Relaxed structures from a DFT study of the Te vacancy at the Cd core of the 30° Shockley partial in CdTe (F-43m)

They can include metastable forms and reference structures, such as a clean host or a free molecule. Learned potentials proposed many of the starting structures, and made any amorphous part.

The defect in the dipole's cell (Cd288Te287), relaxed in r2SCAN:
575
Lattice="24.8616 -22.7179 1.0841 23.4425 22.7179 -1.3517 0 0 18.5481" pbc="T T T"
Cd 33.183 11.872 -0.664
Te 30.522 10.885 -0.554
Cd 17.079 11.762 -0.562
Te 17.113 14.633 -0.56
Te 27.892 7.09 -0.458
Cd 22.488 8.002 -0.452
Cd 30.552 8.058 -0.534
Te 22.476 10.85 -0.492
Cd 25.154 11.805 -0.493
Te 25.169 14.645 -0.469
Cd 19.802 15.586 -0.489
Cd 27.849 15.615 -0.509
Cd 27.969 4.257 -0.366
Te 19.839 18.442 -0.425
Te 27.891 18.448 -0.423
Cd 22.545 19.397 -0.385
Cd 17.45 0.376 -0.056
Cd 25.536 0.473 -0.143
Te 20.362 -4.244 0.126
Cd 23.021 -3.304 0.058
Cd 31.11 -3.33 0.098
Te 36.601 -4.211 0.202
Te 17.768 -8.03 0.346
Cd 36.59 -7.095 0.321
Cd 15.045 -3.243 0.344
Cd 12.418 -7.074 0.616
Te 9.739 -8.032 0.732
Te 12.4 -4.278 0.69
Cd 39.258 -3.311 0.668
Cd 7.133 -3.28 0.847
Te 47.476 -0.474 0.823
Cd 44.799 0.485 0.841
Te 39.619 -0.488 1.022
Te 7.218 -0.447 0.964
Cd 4.582 0.501 1.086
Te 4.862 3.334 1.327
Cd 7.587 4.253 1.338
Cd 39.947 4.371 1.33
Te 7.648 7.107 1.441
Te 39.921 7.18 1.419
Cd 37.246 0.745 1.622
Te 13.117 3.18 1.618
Te 37.244 3.506 1.619
Cd 10.366 7.975 1.553
Cd 34.553 8.113 1.608
Te 34.536 10.927 1.639
Cd 13.061 11.781 1.638
Te 15.761 7.037 1.732
Cd 15.777 4.167 1.784
Cd 31.96 4.282 1.843
Te 31.911 7.107 1.778
Cd 18.439 7.977 1.816
Te 18.439 10.839 1.762
Te 26.505 10.867 1.824
Cd 21.119 11.787 1.818
Cd 29.176 11.833 1.768
Te 21.142 14.641 1.827
Te 29.18 14.663 1.802
Cd 23.83 15.593 1.848
Te 21.27 3.303 1.933
Te 23.861 7.082 1.872
Cd 26.531 8.03 1.857
Te 23.875 18.437 1.92
Cd 26.567 19.409 1.896
Cd 13.596 0.308 1.99
Te 29.326 3.295 1.959
Cd 23.936 4.241 1.966
Cd 29.563 0.471 2.145
Te 26.905 -0.48 2.181
Te 34.86 -0.501 2.199
Cd 21.516 0.475 2.171
Te 18.878 -0.481 2.257
Cd 24.375 -18.445 2.442
Te 32.491 -4.265 2.437
Te 24.388 -4.247 2.381
Cd 27.056 -3.314 2.369
Te 21.686 -19.416 2.513
Te 24.464 -15.607 2.531
Cd 27.151 -14.657 2.502
Te 27.172 -11.813 2.524
Cd 29.859 -10.885 2.54
Te 21.785 -8.019 2.543
Te 29.848 -8.035 2.494
Cd 24.456 -7.081 2.484
Cd 32.534 -7.124 2.549
Cd 35.175 -3.354 2.485
Cd 19.01 -3.305 2.452
Cd 19.159 -14.606 2.635
Te 35.239 -11.871 2.619
Cd 21.82 -10.847 2.571
Te 16.372 -4.282 2.628
Te 19.144 -11.789 2.673
Te 37.938 -8.059 2.65
Cd 16.421 -7.092 2.673
Cd 40.632 -7.162 2.848
Cd 13.771 -10.85 2.855
Te 13.754 -8.039 2.917
Te 40.692 -4.298 2.918
Cd 11.123 -3.277 3.036
Cd 43.398 -3.349 3.006
Cd 8.412 -7.074 3.057
Te 8.437 -4.256 3.146
Te 43.588 -0.507 3.232
Te 11.185 -0.472 3.327
Cd 8.573 0.533 3.262
Cd 40.985 0.533 3.322
Te 3.217 -0.465 3.383
Cd 0.557 0.482 3.411
Te 8.941 3.343 3.664
Te 41.169 3.337 3.663
Cd 38.589 8.121 3.748
Cd 11.713 4.174 3.866
Cd 35.863 4.422 3.939
Te 11.696 7.043 3.895
Te 35.903 7.217 3.937
Cd 14.393 7.946 4.046
Te 14.402 10.824 3.969
Cd 33.184 11.87 3.963
Te 17.213 3.282 4.146
Te 19.817 7.069 4.146
Cd 30.551 8.058 4.095
Te 22.476 10.856 4.138
Te 30.522 10.885 4.08
Cd 17.086 11.754 4.082
Cd 25.155 11.807 4.142
Te 17.122 14.618 4.078
Cd 27.849 15.617 4.124
Te 33.291 3.327 4.192
Cd 19.883 4.22 4.242
Te 27.893 7.089 4.175
Cd 22.493 8.009 4.186
Te 25.168 14.648 4.16
Cd 19.812 15.559 4.156
Te 19.872 18.411 4.231
Te 27.886 18.451 4.202
Te 25.312 3.302 4.295
Cd 27.967 4.256 4.268
Cd 22.57 19.377 4.257
Te 14.904 -0.501 4.501
Te 22.885 -0.474 4.499
Te 30.871 -0.505 4.507
Cd 25.538 0.473 4.486
Cd 33.478 0.523 4.491
Cd 17.528 0.47 4.581
Cd 28.392 -18.445 4.732
Te 28.419 -4.26 4.701
Cd 23.027 -3.304 4.696
Cd 31.095 -3.342 4.736
Te 25.691 -19.405 4.753
Cd 20.412 -18.432 4.846
Te 28.481 -15.6 4.817
Cd 31.183 -14.677 4.849
Cd 25.83 -10.869 4.842
Te 25.805 -8.03 4.806
Cd 28.482 -7.103 4.804
Te 20.372 -4.253 4.77
Te 36.617 -4.215 4.832
Te 20.466 -15.603 4.939
Cd 23.145 -14.643 4.853
Te 23.15 -11.81 4.886
Te 31.208 -11.821 4.861
Cd 33.908 -10.924 4.939
Te 33.91 -8.052 4.873
Cd 20.433 -7.078 4.866
Cd 15.028 -3.28 4.945
Cd 17.8 -10.851 5
Te 17.771 -8.035 4.988
Cd 36.589 -7.1 4.952
Te 15.123 -11.785 5.162
Cd 39.324 -3.391 5.233
Cd 12.419 -7.083 5.252
Te 12.395 -4.278 5.35
Te 9.737 -8.032 5.367
Cd 7.131 -3.284 5.473
Te 47.578 -0.497 5.492
Te 39.573 -0.515 5.605
Te 7.229 -0.45 5.581
Cd 44.939 0.478 5.556
Cd 4.588 0.502 5.702
Cd 12.49 0.301 5.828
Te 4.866 3.333 5.961
Cd 7.598 4.244 5.994
Cd 39.948 4.386 5.999
Te 7.652 7.1 6.087
Te 39.927 7.186 6.061
Cd 37.215 0.775 6.221
Te 13.031 3.168 6.184
Cd 10.374 7.953 6.235
Te 37.243 3.526 6.267
Cd 34.536 8.14 6.26
Te 34.533 10.948 6.279
Cd 13.058 11.781 6.274
Cd 15.743 4.069 6.441
Te 15.736 6.969 6.373
Te 31.9 7.121 6.421
Te 18.435 10.803 6.4
Cd 29.175 11.831 6.404
Te 29.173 14.661 6.437
Cd 31.938 4.301 6.5
Te 23.865 7.082 6.508
Cd 18.408 7.937 6.456
Cd 26.535 8.03 6.494
Te 26.503 10.867 6.459
Cd 21.115 11.759 6.458
Te 21.152 14.613 6.469
Cd 23.837 15.576 6.488
Cd 26.582 19.4 6.537
Te 21.28 3.303 6.578
Te 29.313 3.298 6.602
Cd 23.945 4.241 6.607
Te 23.892 18.42 6.566
Te 26.873 -0.486 6.83
Te 34.855 -0.495 6.834
Cd 21.534 0.473 6.811
Cd 29.518 0.473 6.812
Te 18.894 -0.473 6.892
Te 24.383 -4.251 7.023
Cd 27.05 -3.32 7.01
Cd 24.388 -18.441 7.079
Cd 27.152 -14.655 7.137
Te 29.847 -8.034 7.128
Cd 24.452 -7.085 7.122
Te 32.488 -4.265 7.072
Cd 35.17 -3.358 7.095
Cd 18.996 -3.301 7.073
Te 21.701 -19.415 7.161
Te 24.464 -15.605 7.166
Te 27.171 -11.812 7.16
Cd 21.821 -10.85 7.209
Cd 29.858 -10.884 7.173
Te 21.782 -8.023 7.186
Cd 32.533 -7.126 7.175
Cd 19.174 -14.614 7.267
Te 35.241 -11.885 7.269
Te 19.146 -11.797 7.311
Te 37.939 -8.06 7.285
Cd 16.421 -7.073 7.304
Te 16.36 -4.268 7.26
Cd 13.773 -10.842 7.49
Cd 40.636 -7.168 7.473
Te 40.706 -4.297 7.548
Te 13.757 -8.033 7.556
Cd 43.417 -3.358 7.635
Cd 8.405 -7.078 7.695
Cd 11.079 -3.218 7.665
Te 8.418 -4.261 7.783
Te 43.584 -0.512 7.873
Cd 8.629 0.424 7.899
Cd 40.969 0.514 7.893
Te 3.271 -0.475 8.025
Cd 0.631 0.489 8.072
Te 11.222 -0.486 8.154
Te 8.921 3.279 8.311
Te 41.175 3.313 8.309
Cd 38.587 8.128 8.389
Cd 11.695 4.026 8.523
Te 11.703 6.945 8.548
Cd 35.848 4.435 8.594
Te 35.899 7.228 8.573
Te 14.394 10.811 8.603
Cd 33.18 11.873 8.61
Cd 14.373 7.932 8.67
Cd 30.547 8.061 8.747
Te 30.519 10.888 8.721
Cd 17.084 11.728 8.711
Te 17.131 14.595 8.696
Te 17.201 3.231 8.79
Te 33.284 3.329 8.83
Te 19.812 7.059 8.783
Te 27.89 7.088 8.818
Cd 22.489 7.999 8.821
Te 22.476 10.847 8.781
Cd 25.154 11.801 8.781
Te 25.168 14.643 8.807
Cd 19.821 15.541 8.79
Cd 27.849 15.613 8.765
Te 25.314 3.3 8.94
Cd 19.855 4.205 8.872
Cd 27.967 4.256 8.92
Te 19.883 18.397 8.862
Te 27.889 18.447 8.851
Cd 22.584 19.368 8.895
Te 14.861 -0.55 8.963
Te 30.87 -0.506 9.149
Cd 33.472 0.526 9.141
Te 22.888 -0.472 9.15
Cd 17.448 0.374 9.217
Cd 25.543 0.472 9.154
Te 28.421 -4.262 9.339
Cd 23.02 -3.304 9.336
Te 25.696 -19.398 9.397
Cd 28.398 -18.445 9.367
Te 25.805 -8.032 9.442
Cd 28.481 -7.105 9.44
Te 20.362 -4.244 9.402
Cd 31.097 -3.344 9.378
Cd 20.421 -18.436 9.492
Te 28.479 -15.599 9.454
Cd 31.176 -14.67 9.482
Cd 23.148 -14.648 9.491
Te 23.151 -11.815 9.523
Te 31.204 -11.816 9.497
Cd 25.83 -10.871 9.48
Te 33.906 -8.041 9.508
Cd 20.43 -7.068 9.505
Te 36.609 -4.221 9.451
Te 20.467 -15.609 9.579
Cd 33.901 -10.91 9.569
Cd 17.802 -10.845 9.634
Te 17.768 -8.029 9.621
Cd 36.591 -7.114 9.588
Cd 15.042 -3.242 9.618
Te 15.123 -11.779 9.799
Cd 39.308 -3.423 9.846
Cd 12.416 -7.072 9.889
Te 9.736 -8.03 10.004
Te 12.397 -4.276 9.963
Cd 7.132 -3.282 10.121
Te 47.609 -0.505 10.124
Te 39.539 -0.517 10.215
Te 7.223 -0.448 10.241
Cd 44.98 0.466 10.18
Cd 4.587 0.501 10.367
Te 4.861 3.334 10.603
Cd 7.587 4.251 10.612
Cd 39.951 4.393 10.646
Te 7.647 7.105 10.716
Te 39.931 7.191 10.696
Cd 10.366 7.972 10.826
Cd 37.192 0.815 10.86
Te 13.115 3.18 10.891
Te 37.243 3.555 10.908
Cd 34.54 8.131 10.912
Te 34.532 10.942 10.92
Cd 13.061 11.777 10.912
Te 15.759 7.036 11.007
Te 18.438 10.837 11.049
Cd 29.175 11.834 11.045
Cd 15.775 4.166 11.057
Te 23.86 7.082 11.148
Te 31.904 7.114 11.062
Cd 18.439 7.975 11.094
Cd 26.53 8.031 11.134
Te 26.504 10.868 11.099
Cd 21.123 11.773 11.098
Te 21.149 14.627 11.118
Te 29.179 14.664 11.077
Cd 23.837 15.582 11.131
Te 21.27 3.305 11.21
Te 29.323 3.292 11.246
Cd 23.936 4.242 11.244
Cd 31.95 4.291 11.16
Te 23.888 18.426 11.216
Cd 26.578 19.405 11.179
Cd 13.595 0.309 11.265
Cd 21.516 0.476 11.45
Te 18.877 -0.48 11.531
Te 26.92 -0.477 11.48
Te 34.858 -0.493 11.469
Cd 29.582 0.471 11.497
Cd 24.385 -18.443 11.727
Te 32.487 -4.265 11.713
Te 24.392 -4.246 11.658
Cd 35.165 -3.353 11.705
Cd 19.01 -3.304 11.727
Cd 27.059 -3.312 11.65
Te 21.694 -19.425 11.812
Te 24.464 -15.608 11.806
Cd 27.153 -14.657 11.777
Te 27.17 -11.814 11.799
Cd 29.857 -10.886 11.813
Cd 21.824 -10.847 11.845
Te 21.787 -8.02 11.818
Te 29.843 -8.035 11.766
Cd 24.458 -7.08 11.76
Cd 32.527 -7.126 11.814
Cd 19.176 -14.605 11.904
Te 35.238 -11.873 11.893
Te 19.148 -11.79 11.944
Te 37.936 -8.058 11.929
Cd 16.421 -7.089 11.948
Te 16.372 -4.279 11.901
Cd 13.771 -10.844 12.13
Cd 40.651 -7.217 12.089
Te 40.724 -4.327 12.138
Cd 41.252 0.73 12.073
Te 13.754 -8.035 12.19
Cd 8.412 -7.075 12.332
Cd 43.449 -3.402 12.279
Cd 11.121 -3.276 12.31
Te 8.436 -4.256 12.421
Te 43.649 -0.547 12.514
Cd 8.573 0.533 12.54
Te 11.185 -0.472 12.604
Te 3.245 -0.471 12.679
Cd 0.597 0.487 12.745
Te 8.943 3.345 12.938
Te 41.127 3.338 12.996
Cd 38.583 8.126 13.028
Cd 11.714 4.175 13.14
Te 11.697 7.045 13.17
Te 35.905 7.213 13.219
Te 14.402 10.83 13.245
Cd 33.182 11.874 13.248
Cd 35.886 4.418 13.299
Cd 14.394 7.95 13.321
Te 17.212 3.284 13.42
Te 19.816 7.072 13.425
Cd 30.55 8.062 13.385
Te 22.477 10.855 13.421
Te 30.521 10.888 13.358
Cd 17.083 11.768 13.363
Cd 25.156 11.805 13.42
Te 17.107 14.64 13.367
Te 25.171 14.646 13.446
Cd 19.808 15.549 13.439
Cd 27.852 15.616 13.403
Te 33.31 3.31 13.472
Cd 19.881 4.223 13.517
Te 27.892 7.091 13.453
Cd 22.493 8.008 13.463
Te 19.873 18.409 13.53
Te 27.892 18.449 13.487
Cd 22.575 19.382 13.541
Te 25.313 3.304 13.573
Cd 27.968 4.259 13.555
Te 14.903 -0.5 13.774
Te 22.887 -0.473 13.777
Te 30.998 -0.471 13.816
Cd 25.538 0.475 13.775
Cd 17.526 0.472 13.854
Cd 33.659 0.52 13.897
Te 25.697 -19.4 14.04
Cd 28.399 -18.444 14.012
Te 20.375 -4.252 14.044
Te 28.441 -4.246 13.976
Cd 23.03 -3.303 13.972
Cd 31.113 -3.31 14.026
Cd 20.388 -18.439 14.136
Te 28.48 -15.6 14.094
Cd 31.182 -14.68 14.124
Cd 23.146 -14.646 14.13
Te 31.2 -11.825 14.136
Cd 25.831 -10.864 14.118
Te 33.881 -8.069 14.147
Te 25.814 -8.023 14.081
Cd 20.435 -7.077 14.14
Cd 28.491 -7.09 14.082
Te 36.518 -4.237 14.119
Te 20.464 -15.609 14.212
Te 23.152 -11.811 14.161
Cd 33.901 -10.941 14.215
Cd 36.55 -7.138 14.228
Cd 15.027 -3.279 14.22
Cd 17.803 -10.849 14.272
Te 17.773 -8.034 14.26
Te 15.124 -11.781 14.434
Cd 12.419 -7.081 14.527
Cd 39.261 -3.971 14.48
Te 9.737 -8.028 14.644
Te 12.395 -4.276 14.624
Cd 7.136 -3.285 14.751
Te 47.53 -0.489 14.779
Te 7.237 -0.45 14.865
Cd 44.894 0.508 14.911
Cd 4.599 0.503 15.001
Cd 12.492 0.303 15.104
Te 4.874 3.335 15.24
Cd 7.605 4.248 15.271
Te 39.93 7.183 15.326
Cd 39.802 4.391 15.435
Te 7.656 7.104 15.362
Te 13.032 3.17 15.459
Te 37.226 3.302 15.509
Cd 10.378 7.958 15.511
Te 15.737 6.974 15.648
Cd 34.547 8.131 15.552
Te 34.535 10.941 15.556
Cd 13.062 11.794 15.55
Cd 15.743 4.073 15.715
Te 31.908 7.112 15.695
Cd 18.406 7.95 15.732
Te 18.432 10.818 15.68
Te 26.505 10.867 15.737
Cd 21.114 11.767 15.738
Cd 29.176 11.832 15.682
Te 29.177 14.661 15.715
Cd 31.963 4.286 15.781
Te 23.865 7.084 15.785
Cd 26.534 8.031 15.771
Te 21.146 14.623 15.755
Cd 23.833 15.585 15.766
Cd 26.578 19.402 15.816
Cd 38.059 0.485 15.871
Te 21.278 3.304 15.851
Te 29.327 3.297 15.876
Cd 23.942 4.244 15.881
Te 23.885 18.429 15.853
Te 26.904 -0.479 16.101
Te 35.241 -0.395 16.125
Cd 21.527 0.474 16.082
Cd 29.559 0.47 16.084
Te 18.889 -0.473 16.164
Te 24.393 -4.246 16.296
Te 32.522 -4.237 16.347
Cd 18.995 -3.301 16.346
Cd 27.061 -3.313 16.284
Te 21.694 -19.391 16.45
Cd 24.387 -18.433 16.363
Te 24.466 -15.598 16.444
Cd 27.154 -14.647 16.413
Te 27.176 -11.804 16.435
Cd 29.862 -10.87 16.449
Te 29.859 -8.019 16.404
Cd 24.457 -7.08 16.396
Cd 35.171 -3.224 16.441
Cd 19.174 -14.613 16.542
Te 35.245 -11.88 16.545
Cd 21.821 -10.848 16.483
Te 21.787 -8.02 16.459
Cd 32.545 -7.099 16.46
Te 16.36 -4.269 16.533
Te 19.145 -11.795 16.582
Te 37.938 -8.042 16.559
Cd 16.422 -7.074 16.577
Cd 13.773 -10.843 16.765
Te 13.758 -8.033 16.829
Cd 40.631 -7.122 16.772
Te 40.66 -4.224 16.859
Cd 43.404 -3.274 16.89
Cd 11.083 -3.217 16.941
Cd 40.582 0.46 16.907
Cd 8.408 -7.077 16.973
Te 8.423 -4.261 17.06
Te 43.32 -0.438 17.081
Cd 8.638 0.427 17.179
Te 3.243 -0.472 17.304
Te 11.228 -0.485 17.433
Cd 0.595 0.482 17.365
Te 8.926 3.282 17.587
Te 41.187 3.267 17.594
Cd 38.587 8.125 17.657
Cd 11.7 4.031 17.799
Cd 35.916 4.364 17.783
Te 11.706 6.95 17.823
Te 35.917 7.175 17.838
Cd 14.376 7.94 17.944
Te 14.397 10.82 17.876
Te 17.201 3.232 18.064
Te 33.32 3.306 18.093
Cd 19.853 4.207 18.145
Te 19.812 7.061 18.054
Te 14.864 -0.552 18.238
Te 25.314 3.302 18.209
Cd 33.599 0.488 18.315
Te 22.883 -0.472 18.416
Te 30.953 -0.492 18.399
Cd 28.398 -18.442 18.642
Te 28.434 -4.252 18.612
Te 25.699 -19.402 18.67
Te 28.479 -15.597 18.727
Te 25.813 -8.024 18.717
Cd 28.49 -7.096 18.717
Cd 20.375 -18.403 18.77
Cd 31.177 -14.667 18.755
Cd 23.151 -14.637 18.77
Te 23.155 -11.804 18.798
Te 31.206 -11.813 18.77
Cd 25.834 -10.863 18.755
Cd 33.902 -10.904 18.844
Te 33.909 -8.037 18.785
Cd 20.43 -7.068 18.777
Te 20.468 -15.582 18.857
Cd 17.8 -10.847 18.908
Te 15.123 -11.782 19.071
